Calculated properties

Q: What does rev-vdW-DF2 give for the band of the Hf-N stretch of N bonded to two C and Hf (mixed with the skeletal bend at N bonded to two C and Hf; rock of CH3 bonded to N; the 3rd highest in wavenumber of 3 such; one mode per cell) at the reacting site after the step O-H* + Hf(NEtMe)4 → O-Hf(NEtMe)3* + HNEtMe on a-SiO2 (4.1 OH/nm²) (cell area 1.5 nm²) (remark: one small patch, and a learned potential made the glass; the product may have lower forms)?
A: The mean internuclear distance r of the bonds taking part in the stretch is 2.117 angstrom.

Task: estimate the r2SCAN+rVV10 result for the band of the Si-B stretch of BH2 bonded to Si (mixed with the motion of the slab's own bonds; one mode per cell) at the reacting site after the step BH3(g) → BH2* + H* (at an adatom and the nearest rest atom (bare Si and bare Si)) on clean Si(111)-2×2 with adatoms (1.5 nm² cell) (remark: the product may have lower forms).
Answer: mean internuclear distance r of the bonds taking part in the stretch 1.977 angstrom and Cartesian interatomic force constant along the bond 12.0 eV/Å²